Y6Ru5Ga (Immm) by r2SCAN => bare conduction-electron plasma energy Ep 3.83 eV, unscreened plasma energy (minimum over polarisation directions) 3.48 eV, position of the lowest plasmon resonance 11.36 eV, −ε1/ε2 at 633 nm 0.33, total solar absorptance of an opaque surface 40 %, fraction of daylight transmitted by a 10-nm-thick film 37 %
Cr-Al compound Cr4Al3 (I4/mmm, No. 139) by r2SCAN => bare conduction-electron plasma energy Ep 2.27 eV, unscreened plasma energy (minimum over polarisation directions) 1.65 eV, position of the lowest plasmon resonance 18.43 eV, total solar absorptance of an opaque surface 47 %, fraction of daylight transmitted by a 10-nm-thick film 17 %, energy width ΔE of the hyperbolic window 0.00 eV
calcium lanthanum zinc silicide (Ca2LaZn2Si2) (R-3m, No. 166) by r2SCAN+rVV10 => bare conduction-electron plasma energy Ep 2.45 eV, unscreened plasma energy (minimum over polarisation directions) 1.98 eV, position of the lowest plasmon resonance 12.47 eV, total solar absorptance of an opaque surface 53 %, fraction of daylight transmitted by a 10-nm-thick film 32 %, energy width ΔE of the hyperbolic window 0.00 eV
vanadium chromium boride (VCrB4) (P6/mmm, No. 191) by r2SCAN => bare conduction-electron plasma energy Ep 3.52 eV, unscreened plasma energy (minimum over polarisation directions) 3.10 eV, position of the lowest plasmon resonance 10.05 eV, −ε1/ε2 at 633 nm 0.21, total solar absorptance of an opaque surface 40 %, fraction of daylight transmitted by a 10-nm-thick film 25 %